ordered Ba₀.₅Sr₀.₅Cl₂ (P4/mmm, no. 123), +2.4% biaxial strain in the (110) plane by r2SCAN meta-GGA → V/N 31.7 Å^3/atom
Ta4Re3 (I4/mmm) by r2SCAN meta-GGA → calculated density 18.48 g cm⁻³, average nearest-neighbour interatomic distance 2.753 Å, cell parameter a 3.195 Å, lattice parameter c 22.58 Å, mean distance between the rhenium site and the 8 closest atoms 2.760 Å